LaPtCu in No. 187 by r²SCAN => mean Bader basin volume (La) 21.3 Å³, mean Bader basin volume (Pt) 26.6 Å³, mean Bader basin volume (Cu) 16.9 Å³
ErSi2 in Cmcm by r²SCAN => mean Bader basin volume (Er) 15.5 Å³, mean Bader basin volume (Si) 21.5 Å³
Y7Pd2Se2 in No. 44 by r²SCAN => mean Bader basin volume (Y) 20.4 Å³, mean Bader basin volume (Pd) 37.7 Å³, mean Bader basin volume (Se) 32.9 Å³
Cr2Pd9Zn in No. 123 by r²SCAN => mean Bader basin volume (Cr) 10.7 Å³, mean Bader basin volume (Pd) 15.9 Å³, mean Bader basin volume (Zn) 11.2 Å³
Y5Bi3 in No. 193 by r2SCAN+rVV10 => mean Bader basin volume (Y) 20.9 Å³, mean Bader basin volume (Bi) 41.9 Å³
high carnegieite (NaAlSiO4) by r²SCAN => mean Bader basin volume (Na) 9.5 Å³, mean Bader basin volume (Al) 3.5 Å³, mean Bader basin volume (Si) 2.7 Å³, mean Bader basin volume (O) 19.5 Å³
alpha-GdB3O6 by r²SCAN => mean Bader basin volume (Gd) 13.9 Å³, mean Bader basin volume (B) 1.4 Å³, mean Bader basin volume (O) 13.3 Å³
Er3Cu4Sn4 in No. 12 by r²SCAN => mean Bader basin volume (Er) 16.9 Å³, mean Bader basin volume (Cu) 16.1 Å³, mean Bader basin volume (Sn) 26.5 Å³
Mg2Si in No. 62 by r²SCAN => mean Bader basin volume (Mg) 6.9 Å³, mean Bader basin volume (Si) 44.8 Å³
Ti3VC2 in Imma by r²SCAN => mean Bader basin volume (Ti) 11.5 Å³, mean Bader basin volume (V) 12.8 Å³, mean Bader basin volume (C) 14.1 Å³
K3Ce2USe6 in No. 12 by r2SCAN+rVV10 => mean Bader basin volume (K) 21.6 Å³, mean Bader basin volume (Ce) 21.6 Å³, mean Bader basin volume (U) 22.9 Å³, mean Bader basin volume (Se) 40.0 Å³
Cu2PdSe4 in Imma by r²SCAN => mean Bader basin volume (Cu) 13.2 Å³, mean Bader basin volume (Pd) 15.4 Å³, mean Bader basin volume (Se) 24.2 Å³